Computed values

SnGeSi4(100) slab in #119, 4.0 Å film with H-terminated surfaces | GGA-PBEsol | electron affinity 3.26 eV